DFT results

vapor-phase elimination of atomic O from VO₂F to give VOF / PBE0-D3(BJ)//ωB97X-D3(BJ) (remark: not checked against measurements) / bond dissociation energy at 0 K: 5.18 eV
NO* on Si-terminated Mo₅Si₃(110) / rev-vdW-DF2 / zero-point energy change on adsorption: 0.06 eV / net Bader charge on the adsorbate: -1.54 e / work function change on adsorption (one adsorbate per 1.01 nm²): 0.18 eV / highest harmonic wavenumber of the adsorbate: 812 cm-1